Computed values

At the r2SCAN meta-GGA level, a-SiO₂/(Cs,Dy)Ox/a-HfO₂ (Cs:Dy = 75:25 in the interlayer) (remark: a learned potential made the glass) shows an added thickness of 3.56 Å and an energy per cation from its crystalline oxide of -1.26 eV.

According to r2SCAN meta-GGA, a-SiO₂/(B,Mg)Ox/a-HfO₂ (B:Mg = 50:50 in the interlayer) (remark: a learned potential made the glass) has an added thickness of 1.83 Å and an energy per cation from its crystalline oxide of 0.090 eV.